DFT results

Compound	Symmetry	Method	Remark	Result
hexagonal Ti(0001)/trigonal La2O3(0001) Schottky contact	-	r²SCAN+rVV10 with HSE06 band edges	this method failed a lab check: a barrier's change between two metals on one substrate	electron barrier 0.901 eV; hole barrier 4.37 eV
PdSi/ZnTe(110) contact	-	r²SCAN with HSE06 band edges	this method failed a lab check: a barrier's change between two contacts on one III–V crystal; this method failed a lab check: a barrier's change between two nitrides or other such compounds on Si or Ge	electron barrier 1.17 eV; hole barrier 0.789 eV
rhombohedral PdCoO2(0001)/orthorhombic AlGaN2(100) [wurtzite (11-20)] interface	-	r²SCAN+rVV10	-	shortest distance across 2.07 Å; interface dipole -0.500 eV
fcc Ag(110)/cubic Ca3SnO(110) Schottky contact	-	r²SCAN+rVV10 with HSE06 band edges	this method failed a lab check: a barrier's change between two metals on one substrate	electron barrier 0.708 eV; hole barrier -0.468 eV
cubic LiBr(100)/cubic MgSe(100) junction	-	r²SCAN+rVV10 with HSE06 band edges	-	valence offset (film less substrate) -2.16 eV; conduction offset (film less substrate) 1.44 eV
fcc Cu(111)/monoclinic Sc2Si2O7(110) interface	-	r²SCAN+rVV10	-	shortest distance across 2.11 Å; interface dipole 0.853 eV
hexagonal GaN(11-20)/tetragonal Rb2HgO2(101) interface	-	r²SCAN+rVV10	-	work of separation 0.877 J/m²; shortest distance across 1.89 Å; interface dipole 3.47 eV
orthorhombic PbGeO4 (100)	Pbcn	r2SCAN	may be polar	surface energy 1.4 J/m²